DFT-HSE06 gives the (11-20) surface of KOsF6 (space group R-3) (11.3 Å film) a net magnetization of 0.38 μB/atom. DFT-HSE06 predicts that a (0001) thin film of VSn2 (≈7 Å thick, Sn → Pb substitution at the outermost Sn sites) has a net magnetization of 1.12 μB/atom. DFT-HSE06 predicts that USi (space group Pnma) has a net magnetization of 1.05 μB/atom. DFT-PBEsol predicts that Fe2Co3Ir7 (space group No. 65) has a net magnetization of 0.57 μB/atom. DFT-PBEsol gives EuCo2P2 (space group No. 139) a net magnetization of 1.58 μB/atom. v2-sregTM gives Pt3Ni2Au (space group No. 123) a net magnetization of 0.43 μB/atom. SOGGA predicts that the (10-11) surface of PbMn2Cl6 (space group P-31m) (12.4 Å film) has a net magnetization of 1.11 μB/atom. DFT-HSE06 gives the NbMnAs(10-10) surface (space group No. 189) (16.7-Å-thick slab) (remark: not the ground state) a net magnetization of 1.14 μB/atom.